First-principles data

compound; case; theory; remark; result
SiO2 (amorphous, OH surface density 4.1/nm²); etch step (*O)3SiF + HCOOH(g) → (*O)2SiF(OCHO) + *OH (HCOOH breaking the Si-O back bond), at the Si that starts bonded to F at 1.59, O at 1.60, O at 1.61 and O at 1.63 Å, whose 1.63 Å bond breaks, 1.45 nm² cell; HSE06-D3(BJ)//r²SCAN+rVV10; "r2SCAN+rVV10 missed its lab check on barriers; one patch of a glass that a learned potential made; one site of one small amorphous model; the reference surface relaxed to a lower form; the surface is metastable, as it has a lower form"; "E_act (adsorbed reactants → TS) 1.28 eV; TS energy relative to isolated reactants 0.46 eV; reverse barrier 1.31 eV"
Si(111) with one H on each top Si atom; "etch step (*Si)2Si(OH)2 + HF(g) → (*Si)SiF(OH)2 + *SiH (HF breaking the Si-Si back bond; once the site has reacted with 1 H2O), 1.15 nm² cell"; HSE06-D3(BJ)//r²SCAN+rVV10; r2SCAN+rVV10 missed its lab check on barriers; "E(TS) − E(adsorbed state) 1.74 eV; transition state energy with respect to the separated reactants 1.23 eV; reverse barrier 2.22 eV"